Calculated properties

With RPBE//rev-vdW-DF2, we obtain for the cleavage of SiH* to H* + Si* on Ru(0001) with a preadsorbed O adlayer of areal density 11.8 nm⁻² (supercell area of 1.02 nm²) (remark: not checked against measurements) a surface reaction energy ΔE, each adsorbate in its own cell of 0.49 eV.

With rev-vdW-DF2, we obtain for the elementary step MoO2Br2* + * → MoOBr2* + O* on Mo(321) (remark: this method puts whole depositions too far uphill; a pose with a barely broken bond is lower) a surface reaction energy ΔE, each adsorbate in its own cell of -0.25 eV.